Computed values

HSE06 predicts that TiPd₇ (space group Fm-3m, No. 225) has a lowest zone-centre optic mode frequency (negative when imaginary) of -67.73 1/cm. HSE06 predicts that Cu4Zn2Ge2Se5S3 (space group P1) has a max. Γ phonon freq. (computed cell) of 371.0 1/cm. OFR2 predicts that Mg2SO (space group Cmmm) (+1.8% shear strain between [010] and [100]) has a strain energy Es of 0.201 meV per atom and a σ_shear of 0.236 GPa. PBEsol predicts that SrTaP₂O₈ (space group C2/m, No. 12) ((001)-plane biaxial strain: +1%) has a maximum distance from P to its first-shell neighbors of 1.568 angstrom and a relative change in the (001) interplanar spacing of -1.134 %. HSEsol gives MgLaPt2P2 (space group P-3m1) a lowest zone-centre optic mode frequency (negative when imaginary) of -28.20 1/cm. LAK gives Fr₂MoOI₅ (space group I4mm, No. 107) (-4.5% [110] uniaxial strain) (remark: not the ground state) a maximum site-projected spin moment of 0.898 μ_B. r2SCAN gives CuCdAs (space group P6₃mc, No. 186) (in the CuZnAs lattice) a ⟨dNN⟩ of 2.419 angstrom and a ⟨d⟩ from the Cd site to its 7 NNs of 2.644 angstrom. PBEsol predicts that PdPtAgZn (space group I4/mmm, No. 139) has a ΔHf of -0.3 eV per atom. HSE06 gives Cs₂KCdF₆ (space group C2/m, No. 12) a ΔHf of -2.3 eV per atom. LDA gives ZrTiSi (space group I4/mmm, No. 139) an average DOS within approximately ±0.2 eV of the Fermi level of 0.930 states/eV per atom. HISS gives stannite Cu₂CdGeTe₄ a calculated E_gap of 1.1 eV. SevenNet-l3i5 (machine-learned potential) gives Hf₃CN₂ (space group I4/mmm, No. 139) a lowest zone-centre optic mode frequency (negative when imaginary) of 108.4 1/cm. revTPSS predicts that MnCuAl₂ (space group P4/mmm, No. 123) has a total magnetic moment per atom of 0.5 μB per atom. HSE12 predicts that Pt₂Rh (space group P-3m1, No. 164) has an average DOS within approximately ±0.2 eV of the Fermi level of 1.088 states/eV per atom and a ⟨vF⟩ of 4.977 10⁵ m/s. HSE06 gives AgZn₂GaSe₄ (space group I-42m, No. 121) (+2.4% [110] uniaxial strain) (remark: without LO-TO splitting) a highest-frequency Γ mode without LO–TO splitting of 247 1/cm. HISS predicts that Zn₃Al (space group C2/m, No. 12) ((010)-plane biaxial strain: -2%) (remark: doubtful: the k-mesh, or the interpolation on it, may be too coarse) has a cell volume per atom of 15 A^3/atom.